Nd2Al3Ge4 (space group Cmce)
functional: r²SCAN
per-atom electron population of the occupied Ge(4p) states: 2.9
barycentre of the filled part of the Ge 4p band referenced to the Fermi energy: -3.34 eV

LaCuSi2 (space group Cmcm)
functional: r²SCAN
maximum ρλ over the transport axes: 45.2 ×10⁻¹⁶ Ω m²

Sc4AgGa3 (space group P4/mmm)
functional: r²SCAN
small-sphere absorption in water over the 400–700 nm range: 16 μm²/μm³
small-sphere absorption in water over the 700–1350 nm range: 4.0 μm²/μm³

Sc2ZrNi3 (space group Cmmm)
functional: r²SCAN
N(E_F): 0.75 per eV per atom